Computed values

rutile germania, interstitial gold diffusion, path: the lowest for long-range travel along one line, charge +3 by DFT-PBEsol (remark: not checked against measurements) => lowest principal value of the elastic dipole difference, saddle point minus orientation-averaged ground state (positive = expansive) -24.1 eV, intermediate principal value of the saddle-point elastic dipole tensor relative to the orientation-averaged ground state (positive = expansive) 8.2 eV, largest principal value of the saddle-point elastic dipole tensor relative to the orientationally averaged ground-state dipole tensor (positive for lattice expansion) 8.2 eV